DFT results

Crystal & Space group & System & Method & Remark & Result \\
\hline
NiBi2 & Pa-3 & (110) face, 9.2 Å thick & HSE06 & doubtful: it includes the strain energy of another functional's geometry & surface energy σ 0.53 J/m^2 \\
TiNiSnS3 & P21/m & sheet, 3 layers & vdW-DF2 & - & cleaving energy 0.48 J/m^2 \\